{"formula": "dehydrated a-SiO2 (strained, exposed Si sites, 1.4 free OH nm⁻²)", "case": "O atom (in CH3O; bonded to C, and to Si of the surface) of reacted SiPh(OMe)3 (split into C8H11O2Si (on O) and CH3O (on Si)), θ = 0.69 nm⁻²", "xc": "r2SCAN ΔSCF on r2SCAN+rVV10 geometries", "remark": "its lab check passed, but had no case like this; one small patch, and a learned potential made the glass; the surface is metastable, as it has a lower form; other products may be lower", "O 1s core-electron binding energy (CEBE) from the adsorbate-free substrate's vacuum level on a scale anchored to one measured line [eV]": 537.42, "O 1s chemical shift referenced to the substrate's own O 1s line [eV]": -0.74, "O 1s initial-state shift vs. the substrate line [eV]": -0.83, "screening component of the substrate-referenced oxygen 1s binding-energy shift [eV]": 0.09}
{"formula": "ZnInGaO4", "sg": "R3m", "case": "Nb on In's site, ordered model, charge +2", "xc": "HSE", "remark": "its small supercell probably lowers the symmetry", "minimum principal value of the onsite force-constant tensor Φ_ii of the niobium atom [eV/Å²]": 15.5, "intermediate principal value of the onsite force-constant tensor Φ_ii of the niobium atom [eV/Å²]": 26.5, "Nb self-force constant along the stiffest principal axis [eV/Å²]": 26.5}